First-principles data

Compound; System; Functional; Remark; ¹⁷O quadrupole coupling C_Q (eQV_zz/h) [MHz]; η (EFG)
melt-quenched amorphous InGaZnO₄ (quench rate 3 K/ps); "O atom (bonded to 1 Ga and 3 Zn; 3.48 Å from the defect) at interstitial H (charge +1; as a hydroxyl; nearest metals Ga at 2.3 Å, Zn at 2.4 Å, Zn at 2.5 Å, Ga at 2.6 Å and Zn at 3.2 Å)"; r2SCAN meta-GGA; "such values missed their lab check; a learned potential made the glass; the sign means little, as η is near 1"; 1.46; 0.93